## O4ScTa (P2/m, #10), Vac_Sc^0 center, 24-atom cell, from the pure elements
rVV10 results
defect formation energy: 12.98 eV

## AsNi5Ti (P4/mmm, #123), As_Ni^0 center (10-fold site), 28-atom cell, from the pure elements
SevenNet-0 (machine-learned potential) results
defect formation energy: 0.86 eV

## Al4In2N3P3 (P1, #1), In_Al^0 center (site 1 of 4), 24-atom cell, from the pure elements
MS-B86bl results
remark: doubtful: it includes the strain energy of another functional's geometry
defect formation energy: 2.45 eV

## La2CoNiN (P4/mmm), neutral H interstitial, 30-atom cell, from the pure elements
PBEsol results
remark: doubtful: the cells may differ in a second way, such as a distortion that only some of them made, so their differences needn't come from the stated change
defect formation energy: -0.60 eV

## ordered Mg0.125Zn0.875O (C2, #5), Vac_O^0 center (site 4 of 4), 32-atom cell, from the pure elements
PBEsol results
defect formation energy: 4.20 eV

## HfZrTiTe6 (P3m1), neutral Te vacancy (site 1 of 6), 36-atom cell, from the pure elements
rVV10 results
defect formation energy: 2.89 eV

## Ba2Se5Si (Cm, #8), Se_Si^0 center, 32-atom cell, from the pure elements
PBEsol results
remark: doubtful: the cell, or its vacuum, may be too small for this result
defect formation energy: 2.17 eV

## TiMoPd6 (Pmm2), neutral Ti vacancy, 32-atom cell, from the pure elements
r2SCAN results
defect formation energy: 3.49 eV

## Cu2MgRh (P4/mmm, #123), Vac_Mg^0 center, 32-atom cell, from the pure elements
PET-OMAD-S (machine-learned potential) results
defect formation energy: 2.71 eV

## CdZn6O7 (Imm2), neutral O vacancy (site 3 of 4), 28-atom cell, from the pure elements
r2SCAN+D3(BJ) results
defect formation energy: 3.62 eV

## Y3Ru3Ga8 (C2/m), neutral Ga-on-Ru antisite (6-fold site), 28-atom cell, from the pure elements
r2SCAN+SOC results
remark: doubtful: it includes the strain energy of another functional's geometry
defect formation energy: 0.29 eV

## AgPd7Se2 (I4/mmm, #139), Vac_Pd^0 center (11-fold site), 30-atom cell, from the pure elements
r2SCAN results
defect formation energy: 0.65 eV

## Al5As4GaP2 (P3m1, #156), Vac_Al^0 center (site 2 of 5), 48-atom cell, from the pure elements
r2SCAN results
remark: doubtful
defect formation energy: 4.30 eV

## CsCdCl2Br (P4/mmm), neutral Cl vacancy, 40-atom cell, from the pure elements
HSE06 results
remark: doubtful: it includes the strain energy of another functional's geometry
defect formation energy: 2.73 eV

## CoCu3Ti4 (I4mm, #107), Vac_Ti^0 center (site 1 of 3), 32-atom cell, from the pure elements
PBEsol results
defect formation energy: 3.37 eV

## AgBaMg2Si (I4mm, #107), Si_Ag^0 center, 25-atom cell, from the pure elements
r2SCAN+SOC results
remark: doubtful: it includes the strain energy of another functional's geometry
defect formation energy: -0.43 eV

## CNO2Sc4 (I4/mmm, #139), Vac_Sc^0 center (next to 2 C, 2 N and 2 O), 40-atom cell, from the pure elements
r2SCAN results
defect formation energy: 5.23 eV

## CaGePd2Si (P4/nmm, #129), Vac_Pd^0 center (5-fold site), 30-atom cell, from the pure elements
PBEsol results
defect formation energy: 1.65 eV

## CdMg3O6Sn2 (Pm, #6), Mg_i^0 center, 24-atom cell, from the pure elements
r2SCAN+D3(BJ) results
defect formation energy: -1.09 eV

## InMnRh2 (P4/mmm, #123), In_Rh^0 center, under -1% of biaxial strain in the (001) plane, 32-atom cell, from the pure elements
MACE-MPA-0 (machine-learned potential) results
defect formation energy: 1.59 eV

## La12ScY3 (P4/mmm, #123), Vac_Y^0 center (site 2 of 2), 32-atom cell, from the pure elements
SG4 results
remark: doubtful: it includes the strain energy of another functional's geometry
defect formation energy: 1.83 eV

## Sr3IrO6 (P21/c), neutral Sr vacancy (8-fold site), 40-atom cell, from the pure elements
optB88-vdW results
remark: not the ground state; doubtful: it includes the strain energy of another functional's geometry
defect formation energy: 7.10 eV

## FeGe3Mn4 (P-31m, #162), Mn_i^0 center, 32-atom cell, from the pure elements
LDA results
remark: doubtful: it includes the strain energy of another functional's geometry
defect formation energy: 0.66 eV

## Bi2Sb2S3Te3, neutral S vacancy (next to 1 Bi and 2 Sb) in a sheet, 20-atom cell, from the pure elements
LAK results
remark: doubtful: it includes the strain energy of another functional's geometry
defect formation energy: 1.20 eV